DFT results

| Compound | Symmetry | Case | Method | Remark | Result |
|---|---|---|---|---|---|
| ScNbGe(001) slab | P4/nmm | 7.4 Å film | r2SCAN | - | surface energy γ 1.1 J m-2 |
| Pt4Ni5 | - | thin (100)-oriented layer, about 8 Å thick ({110} on the underlying cubic axes), with Fe for the outermost Ni | HSEsol | doubtful: the cells may be in different spin or electronic states, so their differences needn't come from the stated change | N(E) within ~0.2 eV of E_F 0.357 states/eV per atom; spin polarisation near the Fermi level -26.43 %; largest on-site spin moment 3.559 μB |
| U2PN2 | P-3m1 | As substituting for P, 1 in 6 | PET-OMat-S (machine-learned potential) | - | ΔE_sub 0.5 eV |
| VOF2 | P21/c | N substituting for O, 1 in 8 | HSE06 | doubtful | theoretical max. energy gap near E_F 3.146 eV |
| Y6Bi5Te | C2/m | - | r2SCAN | - | atomic volume 31 Å³/atom |
| Ti2FePtSb2(110) slab | I-42d | 6.4 Å film | vdW-DF3-opt2 | - | ionization potential (IP) 4.7 eV |
| MgAuF5 | P-1 | iron-for-magnesium substitution, 1 in 4 | HSE06 | - | theoretical energy gap between occupied and unoccupied states 1.937 eV; total magnetization of the cell 4 μB; largest on-site spin moment 4.221 μB |
| MoRu4Al3 | P4/mmm | neutral aluminum monovacancy (site 2 of 3), 32-atom cell | r2SCAN | - | N(E) within ~0.4 eV of E_F 0.527 states/eV per atom |